First-principles data

## GeSeS in I212121
PW91 results
remark: doubtful: it includes the strain energy of another functional's geometry
formation energy referenced to the I-42d phases of GeSe2 and GeS2: 3.332 meV per atom